| Formula | Symmetry | Functional | Remark | Mean distance from the B site to its first shell of neighbours [Å] |
|---|---|---|---|---|
| B2Al4N3As3 | Cm | r2SCAN | doubtful: the result may have an error that comes from the set-up or the analysis | 1.988 |
| Ga6BN2As5 | Cm | r2SCAN | - | 1.505 |
| B4NP2As | Pm | PBEsol | doubtful: the result may have an error that comes from the set-up or the analysis | 1.864 |